CsNaZrF6 (F-43m) was studied in DFT-HSE06, where its theoretical energy band gap equals 9.20 eV.
inverse spinel MgGa2O4 (Imma) (no spin) was studied in r2SCAN+U, where its theoretical energy band gap equals 3.45 eV.